Calculated properties

We ran PBE+rVV10L on Ge2Sc2Se5 (No. 164) and found that its theoretical minimum direct band gap is 0.743 eV.